DFT results

According to ωB97X-D3(BJ), gaseous MoF3Cl3⁺ (doublet, cation of: trichlorotrifluoromolybdenum) has a distance from the Mo centre to the nearest ligand F atom of 1.785 Å, a longest Mo–F distance from the central atom to a ligand of 1.798 Å, a distance from the Mo centre to the nearest ligand Cl atom of 2.152 Å, a longest Mo–Cl distance from the central atom to a ligand of 2.427 Å, a minimum bond angle θ(Cl–Mo–Cl) of 64 degrees and a max. bond angle Cl-Mo-Cl of 159 degrees.
According to transition-state theory on rev-vdW-DF2//r2SCAN+rVV10, the reaction SiH4(g) + H* → SiH3* + H2(g) (exchange with a surface group; the molecule's H atom bonds to the surface group's H atom, and the rest of the molecule stays on the surface) at a surface Al atom on H-covered AlN(0001) surface (H on three top atoms in four, 1.00 nm² cell) (remark: not checked against measurements) has a log10(rate/s⁻¹) per free site from the gas at 1 Torr, 1100 °C of 2.1, a log10(rate/s⁻¹) per free site from the gas at 1 Torr, 1350 °C of 2.4, a log10(rate/s⁻¹) per free site from the gas at 1 Torr, 1600 °C of 2.6, a common logarithm of the rate constant in s⁻¹ for the adsorbed reactant to cross the barrier at 1100 °C of 8.1, a common logarithm of the rate constant in s⁻¹ for the adsorbed reactant to cross the barrier at 1350 °C of 8.7 and a common logarithm of the rate constant in s⁻¹ for the adsorbed reactant to cross the barrier at 1600 °C of 9.1.
According to LAK on r2SCAN geometries, an In atom (bonded to 5 O at 2.06 to 2.22 Å) in a-InGaZnO₄ cooled at a rate of 270 × 10¹² K/s (defect-free, quenched sample 2) (remark: such values missed their lab check, which had only other elements; a learned potential made the glass) has a C_Q(¹¹⁵In) of 256 MHz.
According to PBE0-D3(BJ)//ωB97X-D3(BJ), the gas-phase oxidative addition Pt(acac)2 + NH3 → PtH(acac)2(NH2) (acac: acetylacetonate) (remark: the same calculation in ωB97M-V missed its lab check on activation energies) has an enthalpy of the singlet transition state relative to the separated reactants at 298 K of 162.9 kJ mol⁻¹.
At the DFT (LDA) level, rock salt AlN with Zn on 33.3% of the cation sites and Ta on 16.7% of the cation sites (stress-free, one quasi-random Al24Zn16Ta8N48 cell) (remark: not checked against measurements) shows a lattice parameter a of 4.184 Å.
At the rev-vdW-DF2//r2SCAN+rVV10 level, the reaction NH2* + H* → NH* + H2(g) (elimination from an adsorbed fragment; the group's H leaves with the other site's H) at two neighbouring top atoms (In-NH2 and In-H) on H-terminated InN(0001) apart from the reaction site (H on three top atoms in four, 1.30 nm² cell) (remark: not checked against measurements; the surface rearranged as it relaxed) shows an E_a of 1.68 eV and an activation energy of the reverse reaction starting from the adsorbed products of 0.68 eV.
At the r2SCAN+rVV10 level, polar orthorhombic (Pca21) Hf0.5Zr0.5O2 with Y on 6.25% of the cation sites and compensating vacancies on 1.56% of the O sites ((001) film at -1% biaxial strain, one quasi-random Hf15Zr15Y2O63 cell) shows a mean Y charge state from Bader partitioning, positive for electron loss of 2.23 e, a mean Hf charge state from Bader partitioning, positive for electron loss of 2.72 e, a mean Zr charge state from Bader partitioning, positive for electron loss of 2.68 e and a mean O charge state from Bader partitioning, positive for electron loss of -1.36 e.
According to HSE06 ΔSCF on r2SCAN+rVV10 geometries, a Si atom (in C3H9Si; bonded to 3 C, and to O of the surface) of the adsorbed product of the step O-H* + SiMe3(NMe2) → O-SiMe3* + HNMe2 on hydroxylated (001) surface of monoclinic HfO₂ with 7.6 bridging OH groups per nm² (coverage 0.95 per nm²) (remark: not checked against measurements; the product may have lower forms) has a Si 2p3/2 CLS (reference: Si bonded to N and 3 C in SiMe3(NMe2) vapor) of -0.24 eV.
According to a collision-limit estimate on ωB97M-V//PBE0-D3(BJ), the gas-phase reaction Cu(hfac)(PMe3) → Cu(hfac) + PMe3 (hfac: hexafluoroacetylacetonato) (remark: not checked against measurements) has a log₁₀ of the upper-bound high-pressure-limit rate coefficient in s⁻¹ at 200 °C of -2.8, a log₁₀ of the upper-bound high-pressure-limit rate coefficient in s⁻¹ at 300 °C of 0.9 and a log₁₀ of the upper-bound high-pressure-limit rate coefficient in s⁻¹ at 400 °C of 3.4.
According to optB88-vdW//rev-vdW-DF2, CCHCHC(C)CHC adsorbed on Ru(0001) (remark: the same calculation in rev-vdW-DF2 missed its lab check) has a ΔE_f [CH₄(g)/H₂(g) reference] of 6.82 eV.
According to HSE06 on r2SCAN geometries, Ru migration by the vacancy mechanism in WC (P-6m2) (on C's site, paired with a vacancy of C) (remark: not checked against measurements; an upper bound; a hybrid on so coarse a k-mesh is unreliable in a metal; activation energies built on it missed their lab check) has a migration energy in the (001) plane of 4.04 eV.
At the RPBE//rev-vdW-DF2 level, SiH₃OC(CH₃)(CHC(CH₃)(O))* → acac* + SiH₃* on the Si-terminated IrSi(011) surface (b < a < c) (acac: acetylacetonate) (remark: not checked against measurements; a lower, chelated state may have been missed) shows a reaction energy with each species adsorbed separately of -1.18 eV.
According to DFT-r2SCAN, Mg and Sn co-doped wurtzite AlN (4.17% and 4.17% of cation sites, respectively) (stress-free, one quasi-random Al44Mg2Sn2N48 cell) (remark: the same calculation in r2SCAN+rVV10 missed its lab check) has an ordinary component of the high-frequency dielectric tensor, E ⊥ c of 4.29 and an ε_∞ parallel to c of 4.49.
According to r2SCAN-D4/SMD//B3LYP-D4, the aqueous cleavage of the Si-N bond of Si(NH2)2(OH)-NHSiH3 (a cluster model of silicon nitride) by NH2OH (by its O) (3 further explicit waters, etchant at 1 mol/L, associative path) (remark: this method missed its lab check; the change with temperature is unreliable; probably overstates the barrier, as another protonated group would leave first; ωB97M-V's Si-N barriers are far below those from measured etch rates) has a log10 of the pseudo-first-order Eyring rate constant per bond in s⁻¹ at 80 °C and 1 mol/L etchant of 4.0.
According to rev-vdW-DF2//r2SCAN+rVV10, the reaction H* + H* → H2(g) (recombinative desorption) at neighbouring atoms of two dimers in one row (Ge-H and Si-H) on otherwise adsorbate-free Ge(001)-(2×1) (2.56 nm² cell) (remark: not checked against measurements; includes a rearrangement after desorption) has a product desorption energy of -0.09 eV.
At the HISS level, interstitial Cl in amorphous Ga-Zn oxide (Ga:Zn = 1:5) (at a site where it rests at charge -1 as a chloride ion, with Cl bonded to Zn at 2.25 Å, Zn at 2.62 Å, Fermi level at the conduction band minimum, against ½Cl2) (remark: a learned potential made the glass; not checked against measurements; one site in one model) shows a formation energy at charge -1 of -2.05 eV.
At the PBE0-D3(BJ) on r2SCAN+rVV10 geometries level, one H2O molecule in amorphous Si₄₀O₇₀ cell representing SiOₓ at x = 1.75 (at one cell's lowest site, centred 2.84 Å from the nearest atom of the undisturbed glass, closest contact H to O 2.13 Å) (remark: not checked against measurements; the glass is a bond-switching model) shows an energy of solution from the gas phase (negative if energetically favourable) of -0.42 eV.
According to r2SCAN + defect scattering theory, the V_Ti defect in Al₃Ti (#139) (D022 structure) (remark: not checked against measurements) has an isotropic average of the dilute-limit defect resistivity per at.% of 39.1 μΩ cm per at.%, a specific residual resistivity along the a axis (dilute limit) of 34.9 μΩ cm per at.% and an out-of-plane (c-axis) residual resistivity per at.%, dilute limit of 47.5 μΩ cm per at.%.
According to r2SCAN-D4//ωB97X-D3(BJ), FeI₂(CO)₃⁻ formation from gaseous FeI₂(CO)₄ by electron-induced dipolar dissociation with loss of CO⁺ (remark: not checked against measurements) has a thermochemical threshold at 0 K of 11.65 eV.
At the DFT-PBEsol level, vacancy-compensated Gd-doped Hf₀.₅Zr₀.₅O₂ (monoclinic, P21/c) with 6.25% Gd on cation sites and 1.56% vacancies on O sites (clamped to the polar phase's (111) plane at +2% biaxial strain, in its own lowest orientation, one quasi-random Hf15Zr15Gd2O63 cell) (remark: not checked against measurements) shows a tr(ε^S)/3 (static, relative) of 20.3, a static κ normal to the film at fixed strain, with the long axis about 55° and the 2-fold axis about 55° off the film normal and the normal in the obtuse angle of 20.8, a mean optical dielectric constant of 5.21, a lowest principal static dielectric constant at constant strain of 17.1, an intermediate principal clamped static permittivity ε^S of 21.6 and an ε_max^S (static, largest principal value) of 22.1.
According to PBE0-D3(BJ)//ωB97X-D3(BJ), the gas-phase dissociative electron attachment e⁻ + Ir(hfac)(C2H4) → Ir(C2H4)⁻ + hfac (hfac: hexafluoroacetylacetonato) (remark: not checked against measurements; a ground state's spin is unsure) has a thermochemical threshold at 0 K of 3.33 eV.
At the DFT-r2SCAN level, ZrNi2Si2 (I4/mmm) (remark: not checked against measurements) shows a Ni p-state weight in the summed PDOS at E_F of 2 % and a Ni d-state weight in the summed PDOS at E_F of 47 %.
At the r2SCAN with semicore states level, an O atom (bonded to 1 In and 3 Zn at 1.88 to 2.30 Å) in amorphous oxide with a metal composition of In:Ga:Zn = 2:1:1 (defect-free, quenched sample 6) (remark: such values missed their lab check; a learned potential made the glass) shows a ¹⁷O C_Q of -1.58 MHz.
At the r2SCAN with spin–orbit coupling + Boltzmann transport level, RhTi₂ (#139) (remark: the same calculation in r2SCAN missed its lab check) shows an a-axis electron mean free path at 295 K, ρλ/ρ_ph of 15.9 nm, a c-axis electron mean free path at 295 K, ρλ/ρ_ph of 13.9 nm, a current-weighted electron mean free path along the a axis at 295 K of 16.3 nm and a c-axis electron mean free path at 295 K (current-weighted average) of 15.3 nm.
At the PBEsol on HSE06 geometries level, the Mg_Ga defect in wurtzite GaN (#186) (charge 0, spin 1/2, about C1 symmetry) (remark: may not be the lowest state of this charge; the cell is far too small for this state; not a gapped ground state in this method) shows a sum of Ga atomic spin populations of 0.01 electrons, a sum of Mg atomic spin populations of 0.00 electrons and a sum of N atomic spin populations of 0.99 electrons.
At the r2SCAN molecular dynamics level, the recoil ejection of Cl from the surface of α-cristobalite SiO2(101) with 4.9 single silanols per nm², then modified (added HCl: 0.6 per nm²) (kick along the outward normal to the Cl atom, which has 1 Cl-Si bond to the surface and lies 1.59 Å below the highest atom, 1.63 nm² cell at 0 K, one trajectory after a recoil of 6.793 eV) shows a local moment μ_Cl (within atomic spheres, t = 101.79 fs) of 0.44 μ_B.
At the scalar-relativistic Hartree-Fock level, the Cr + Ag system (two neutral atoms in free space) (lowest electronic state found, relative to the separate atoms) (remark: not checked against measurements) shows an interaction energy at a separation of 1.2 Å of 59.24 eV, an interaction energy at a separation of 1.3 Å of 40.43 eV, an interaction energy at a separation of 1.4 Å of 27.22 eV, an interaction energy at a separation of 1.5 Å of 18.53 eV, an interaction energy at a separation of 1.6 Å of 12.78 eV and an interaction energy at a separation of 1.8 Å of 5.987 eV.
At the DFT-HSE06 level, a Si dangling bond (backed by three Si) near the interface of Al-doped HfO2/SiO2 on Si(001) (0.7 Å into the Si from interface 1, the upper (001) face of Si against SiO2) (remark: one site in one model; this method failed its lab check) shows a (0/-1) charge transition level above the Si VBM of 0.86 eV, a (0/-1) charge transition level below the CBM of Si of 0.27 eV, an ε(0/-1) − E_VBM, a-SiO₂ of 4.46 eV, an E_C − E_t (0/-1, a-SiO₂) of 3.01 eV, an ε(0/-1) − E_VBM, a-HfO₂ of 4.22 eV and an E_C − E_t (0/-1, a-HfO₂) of 1.33 eV.
At the r2SCAN-D4//PBE0-D3(BJ) level, the gas-phase reaction Ir(iPr-amd)(cod) + H2 → IrH(cod) + HiPr-amd (cod: 1,5-cyclooctadiene, iPr-amd: N,N'-diisopropylacetamidinato) (remark: not checked against measurements) shows an enthalpy of reaction at 298 K of 166.0 kJ mol⁻¹.
At the HSE06 on r2SCAN geometries level, an In atom (neighbours O at 2.11, 2.12, 2.14 and 2.19 Å; nearest metal Zn at 3.08 Å; 1.71 Å from the defect) with the most spin in its sphere at an O vacancy (charge +1; the missing O was bonded to 4 In; nearest metals In at 1.7 Å, In at 2.2 Å, In at 2.3 Å, In at 2.4 Å and Zn at 3.7 Å) in amorphous oxide with a metal composition of In:Ga:Zn = 5:1:6 (remark: not checked against measurements; a learned potential made the glass; it may ionize in a larger cell; this method's Ga and In couplings were 30 to 70% too small in two measured radicals; the isotropic part lacks core polarization; this form is never the stable one in HSE06) shows a ¹¹⁵In isotropic hyperfine coupling constant of 2489 MHz, an A_min(¹¹⁵In) (hyperfine principal value of smallest magnitude) of 2439 MHz, a middle eigenvalue of the In-115 hyperfine matrix (ordered by magnitude) of 2446 MHz and a principal hyperfine parameter A_ii of ¹¹⁵In (largest in magnitude) of 2582 MHz.
According to HSE06 ΔSCF on r2SCAN+rVV10 geometries, a Hf atom (bonded to 4 N) of gaseous tetrakis(ethylmethylamido)hafnium (Hf(NEtMe)4) (isolated molecule) (remark: its lab check passed, but lacked some of these elements; its calibration, in a metal, may not carry over; less sure for a transition metal in a compound) has an E_B(Hf 4f7/2) (E_vac = 0, calibrated to one experimental line) of 20.13 eV.
According to r2SCAN+rVV10, the reaction Zr-O + H2O → Zr-OH + H-O of one molecule with one Zr-O bond in glassy ZrO₂ (at one 2.02 Å bond picked as typical, with the attacked Zr bonded to 7 O, and the leaving O to 3 Zr at angles of 107° and 145° to the bond, with the molecule beside it, before it reacts) (remark: a learned potential made the glass; other bonds change too) has a distance between the attacked Zr and the leaving O of 2.09 Å, an interatomic distance from the attacked Zr center to the O of the reacting molecule of 3.14 Å, a distance of the transferred hydrogen atom from the molecule's oxygen atom of 1.01 Å and a distance of the transferred hydrogen atom from the leaving oxygen atom of 1.52 Å.